Calculated properties

Q: What does PBEsol ΔSCF on r2SCAN+rVV10 geometries give for a surface N atom (bonded to 3 Al, and to Ti of the adsorbate; 0.1 Å above the adsorbate-free surface's top heavy atom) beside the adsorbed product of the step TiCl4 → TiCl3* + Cl* on clean AlN(10-10) (coverage 1.08 per nm²) (remark: its lab check passed, but had no case like this; the product may have lower forms)?
A: The EB(N 1s) (adsorbate-free surface E_vac = 0, calibrated to one experimental line) is 401.67 eV and the N 1s core-level shift with respect to the substrate line is 0.31 eV.

Q: What does HSE06 ΔSCF on r2SCAN+rVV10 geometries give for an N atom (in C9H17N2Zr; bonded to 2 C and Zr; one of 2 alike) of reacted ZrCp(NMe2)3 (split into C9H17FN2Zr (with F from the slab, with no bond to the surface) and C2H6N (on Si)) on (101)-oriented α-cristobalite SiO2 with 4.9 × 10¹⁴ surface F atoms/cm² (coverage 0.61 per nm²) (remark: its lab check passed, but had no case like this; other products may be lower)?
A: The EB(N 1s) (adsorbate-free surface E_vac = 0, calibrated to one experimental line) is 403.35 eV.

Q: What does PBEsol ΔSCF on r2SCAN+rVV10 geometries give for an N atom (bonded to H, C and Si, and to Si of the surface) of intact adsorbed SiH2(NHtBu)2 on bare NiSi(010), in the setting Pnma, whose b is the shortest axis (coverage 0.44 per nm²) (remark: its lab check passed, but had no case like this; the thin slab distorts; the surface is metastable, as it has a lower form)?
A: The binding energy of the N 1s photoemission line (zero at the Fermi level, calibrated using one measured line) is 399.48 eV.

Task: estimate the PBEsol ΔSCF on r2SCAN+rVV10 geometries result for an N atom (in C9H17N2Zr; bonded to 2 C and Zr; one of 2 alike) of reacted ZrCp(NMe2)3 (split into C9H17FN2Zr (with F from the slab, on F) and C2H6N (on Si)) on fluorine-passivated Si(100)-2×1 surface with a single F on every dimer atom (coverage 0.85 per nm²) (remark: its lab check passed, but had no case like this; other products may be lower).
Answer: EB(N 1s) (adsorbate-free surface E_vac = 0, calibrated to one experimental line) 403.36 eV

Q: What does PBEsol ΔSCF on r2SCAN+rVV10 geometries give for an N atom (in C12H30N4W; bonded to 2 C and W, and to Hf of the surface; N-C 1.47 to 1.48 Å, N-W 2.17 Å, N-surface Hf 2.47 Å) of reacted W(NtBu)2(NMe2)2 (turned into C12H31N4OW (with OH from the slab, on Hf and O)) on hydroxylated m-HfO2(-111) slab with 2.3 singly coordinated and 2.3 bridge-bonded OH groups per nm² of surface (coverage 0.57 per nm²) (remark: its lab check passed, but had no case like this; other products may be lower)?
A: The EB(N 1s) (adsorbate-free surface E_vac = 0, calibrated to one experimental line) is 403.15 eV.

Task: estimate the r2SCAN ΔSCF on r2SCAN+rVV10 geometries result for an N atom (in C9H24HfN3; bonded to 2 C and Hf) of the adsorbed product of the step O-H* + Hf(NEtMe)4 → O-Hf(NEtMe)3* + HNEtMe on chlorinated α-Al2O3 (0001), terminal Cl at 5.1 nm⁻², bridging OH at 5.1 nm⁻² (coverage 0.73 per nm²) (remark: its lab check passed, but had no case like this; the product may have lower forms).
Answer: EB(N 1s) (adsorbate-free surface E_vac = 0, calibrated to one experimental line) 404.82 eV

Q: What does PBEsol ΔSCF on r2SCAN+rVV10 geometries give for an N atom (in C8H24N4Ta; bonded to 2 C and Ta) of the adsorbed product of the step Ta(NMe2)5 → Ta(NMe2)4* + NMe2* on pristine anatase TiO2(101) (coverage 0.86 per nm²) (remark: its lab check passed, but had no case like this; the product may have lower forms)?
A: The EB(N 1s) (adsorbate-free surface E_vac = 0, calibrated to one experimental line) is 404.09 eV.

Task: estimate the r2SCAN ΔSCF on r2SCAN+rVV10 geometries result for an N atom (in C10H29N5Ta; bonded to 2 C and Ta, and to Si of the surface; N-C 1.50 to 1.51 Å, N-Ta 2.25 Å, N-surface Si 1.84 Å) of reacted Ta(NMe2)5 (split into C8H23N4Ta (on N and Si), H (on N) and C2H6N (on Si)) on β-Si3N4 (0001) surface without adsorbates (coverage 0.67 per nm²) (remark: its lab check passed, but had no case like this; the surface is metastable, as it has a lower form; other products may be lower).
Answer: EB(N 1s) (adsorbate-free surface E_vac = 0, calibrated to one experimental line) 405.13 eV, N 1s core-level shift with respect to the substrate line 2.49 eV, ΔBE_initial(N 1s) vs. substrate peak 2.51 eV and final-state component of the N 1s CLS (referenced to the substrate line) -0.02 eV

Task: estimate the RPBE ΔSCF on r2SCAN+rVV10 geometries result for an N atom (bonded to H, C and Si) of intact adsorbed SiH2(NHtBu)2 on bare Cu(111) (coverage 0.67 per nm²) (remark: its lab check passed, but had no case like this).
Answer: binding energy of the N 1s photoemission line (zero at the Fermi level, calibrated using one measured line) 398.30 eV

Task: estimate the r2SCAN ΔSCF on r2SCAN+rVV10 geometries result for an N atom (bonded to 2 C and Si, and to Si of the surface) of intact adsorbed SiMe3(NMe2) on adsorbate-free (100) surface of Si0.5Ge0.5 with p(2×2)-ordered tilted dimers (coverage 0.82 per nm²) (remark: its lab check passed, but had no case like this; one random arrangement of the alloy).
Answer: EB(N 1s) (adsorbate-free surface E_vac = 0, calibrated to one experimental line) 405.31 eV

Task: estimate the RPBE ΔSCF on r2SCAN+rVV10 geometries result for an N atom (bonded to 2 C and Zr) of intact adsorbed Zr(NEtMe)4 on clean cubic TaN(100) in a distorted geometry (coverage 0.65 per nm²) (remark: its lab check passed, but had no case like this; the thin slab distorts; the surface is metastable, as it has a lower form; the slab is probably too thin, so it may be 0.4 eV off; the hole is probably overscreened in this small cell; a charge-transfer final state, so the main line may lie higher).
Answer: binding energy of the N 1s photoemission line (zero at the Fermi level, calibrated using one measured line) 398.72 eV and N 1s core-level shift with respect to the substrate line 0.27 eV